mBEEF run on ScW2Al4 in I4/mmm, no. 139, Sn_Al defect, on 1 of 16 sublattice sites (remark: doubtful: it includes the strain energy of another functional's geometry) finished: substitutional energy = 0.88 eV
PBEsol run on LaAgOSe in P4/nmm, Ca substituting for Ag, 1 in 8 finished: substitutional energy = -1.18 eV
r²SCAN run on CaMg2Ir in Cmcm, In substituting for Mg, 1 in 16 finished: substitutional energy = -0.40 eV
PET-OMat-S (machine-learned potential) run on TaNbCo3Cu in R3m, no. 160, W_Ta defect, on 1 of 4 sublattice sites finished: substitutional energy = 0.73 eV
PET-OMat-S (machine-learned potential) run on mitrofanovite Pt3Te4, Nb_Pt defect (next to 6 Te), on 1 of 12 sublattice sites finished: substitutional energy = 1.12 eV
r2SCAN+D3(BJ) run on BaMgBiF in P4/nmm, no. 129, Cl_F defect, on 1 of 8 sublattice sites finished: substitutional energy = 2.45 eV
GAM run on Y2Ni12P7 in P-6, no. 174, Cl_P defect (3-fold site), on 1 of 14 sublattice sites (remark: doubtful: it includes the strain energy of another functional's geometry) finished: substitutional energy = 1.75 eV
LDA run on Pb7STe6 in C2/m, Na substituting for Pb (site 4 of 4), 1 in 21 (remark: doubtful: it includes the strain energy of another functional's geometry) finished: substitutional energy = -0.46 eV
PBEsol run on wurtsalt ZnZrN2, P_N defect (6-fold site), on 1 of 18 sublattice sites finished: substitutional energy = 1.29 eV
mBEEF run on pyrochlore Y2V2O7, Bi_Y defect, on 1 of 8 sublattice sites (remark: doubtful: it includes the strain energy of another functional's geometry) finished: substitutional energy = 7.13 eV
r2SCAN+SOC run on Hg2SeTe in P-4m2, no. 115, Sb_Se defect, on 1 of 8 sublattice sites (remark: doubtful: it includes the strain energy of another functional's geometry) finished: substitutional energy = 0.97 eV
PBEsol run on Nb5Si4 in P63/mcm, no. 193, Pb_Si defect (8-fold site), on 1 of 16 sublattice sites finished: substitutional energy = 4.21 eV
HSE06 run on Zr5Co2Ga in I4/mcm, no. 140, Al_Ga defect, on 1 of 4 sublattice sites finished: substitutional energy = 0.52 eV
PBEsol run on W3MoS4Se2Te2 in P3m1, P substituting for S (site 4 of 4), 1 in 16 (remark: doubtful: it includes the strain energy of another functional's geometry) finished: substitutional energy = 1.27 eV
HSE06 run on CdHg2Se2Te in Cm, no. 8, Sb_Te defect, on 1 of 6 sublattice sites finished: substitutional energy = 1.81 eV
LDA run on Y3CuGeS7 in P63, no. 173, Se_S defect (site 2 of 3), on 1 of 28 sublattice sites (remark: doubtful: it includes the strain energy of another functional's geometry) finished: substitutional energy = 0.68 eV
PBEsol run on RbPS3 in Immm, no. 71, Sb_P defect, on 1 of 8 sublattice sites finished: substitutional energy = 1.35 eV
PBEsol run on AgCu6 in I4/mmm, Pt substituting for Ag, 1 in 5 finished: substitutional energy = -0.60 eV
PET-OMat-S (machine-learned potential) run on Au5Ag4 in I4/mmm, no. 139, Cu_Au defect (next to 4 Ag and 8 Au), on 1 of 15 sublattice sites finished: substitutional energy = 0.17 eV
HSE06 run on Ga6PAs2Sb3 in P1, no. 1, Si_Sb defect (site 3 of 3), on 1 of 6 sublattice sites (remark: doubtful: it includes the strain energy of another functional's geometry) finished: substitutional energy = 0.88 eV
r²SCAN run on L12 Pt3Sn, Au_Sn defect, on 1 of 8 sublattice sites finished: substitutional energy = 1.79 eV
HSE06 run on Zr10IrSb5 in C2, no. 5, Sc_Zr defect (site 4 of 6), on 1 of 20 sublattice sites finished: substitutional energy = -0.10 eV
PBEsol run on Ca2LaSe3 in P-3m1, no. 164, Br_Se defect (next to 3 Ca and 3 La), on 1 of 12 sublattice sites finished: substitutional energy = 0.85 eV
PBEsol run on TiVPt6 in P4/mmm, no. 123, Au_Pt defect (next to 8 Pt and 4 V), on 1 of 24 sublattice sites finished: substitutional energy = 0.86 eV